{"formula": "211 MAX phase AlCTi2", "case": "point defect S_{C}, site fraction 1/8", "xc": "r2SCAN", "lattice parameter a [Å]": 3.085, "lattice parameter c [Å]": 13.73, "average nearest-neighbor distance at the 6-coordinate dopant site [Å]": 2.265, "ΔV/V (per-atom volumes) [%]": 2.047}
{"formula": "triclinic SbScSe2Te", "sg": "P1", "case": "point defect Pb_{Sb} (next to 6 Se), site fraction 1/6", "xc": "rVV10", "lattice parameter a [Å]": 4.047, "unit cell dimension b [Å]": 7.196, "lattice parameter c [Å]": 10.05, "average nearest-neighbor distance at the 6-coordinate dopant site [Å]": 3.037, "ΔV/V (per-atom volumes) [%]": -0.033}
{"formula": "triclinic Cd5HgS4Te2", "sg": "P1", "xc": "PBEsol", "lattice parameter a [Å]": 4.270, "unit cell dimension b [Å]": 7.435, "lattice parameter c [Å]": 11.31}
{"formula": "tetragonal CaMg8", "sg": "I4/mmm", "case": "point defect Li_{Mg} (next to 1 Ca and 11 Mg), site fraction 1/24", "xc": "r2SCAN", "lattice parameter a [Å]": 9.655, "lattice parameter c [Å]": 4.695, "average nearest-neighbor distance at the 12-coordinate dopant site [Å]": 3.217, "ΔV/V (per-atom volumes) [%]": -0.425}
{"formula": "monoclinic CuF5Hg", "sg": "C2/m", "case": "point defect Zn_{Cu}, site fraction 1/4", "xc": "r2SCAN", "lattice parameter a [Å]": 7.610, "unit cell dimension b [Å]": 8.019, "lattice parameter c [Å]": 3.822, "average nearest-neighbor distance at the 6-coordinate dopant site [Å]": 1.974, "ΔV/V (per-atom volumes) [%]": 0.296}
{"formula": "BMo", "case": "(100)-oriented film, ~8 Å thick", "xc": "PBEsol", "lattice parameter a [Å]": 3.070, "unit cell dimension b [Å]": 8.461, "average nearest-neighbor distance [Å]": 2.037, "vertical distance between the top and bottom atoms [Å]": 6.182}
{"formula": "orthorhombic Mo3NbS4Se4", "sg": "Pmm2", "xc": "r2SCAN+D3(BJ)", "lattice parameter a [Å]": 3.279, "unit cell dimension b [Å]": 12.54, "lattice parameter c [Å]": 5.676}
{"formula": "stannite CdCu2GeSe4", "xc": "r2SCAN", "lattice parameter a [Å]": 5.777, "lattice parameter c [Å]": 11.08, "mass density [g cm⁻³]": 5.638, "average nearest-neighbor distance [Å]": 2.440, "mean bond length at the Se site for 4-fold coordination [Å]": 2.474, "experiment": "a = 5.748, c = 11.053 Å (α, stannite type), density 5.707 g/cm³ (stannite, 300 K, X-ray)"}